Calculated properties

With r2SCAN, we obtain for cubic SrTiO₃ (STO) in Pm3̄m, cubic (cubic perovskite structure, in tension along [111], other stresses relaxed) (remark: in r2SCAN the structure is unstable, or nearly so, even before it's strained; run without spin, though a magnetic state lies lower at the highest stress) a length of the most stretched Sr–O bond at 12.5% tensile strain of 2.976 Å, a length of the most stretched Sr–O bond at 15% tensile strain of 3.021 Å, a length of the most stretched Sr–O bond at 17.5% tensile strain of 3.067 Å, a length of the most stretched Sr–O bond at 20% tensile strain of 3.114 Å, a length of the most stretched Sr–O bond at 22.5% tensile strain of 3.160 Å and a length of the most stretched Sr–O bond at 25% tensile strain of 3.208 Å.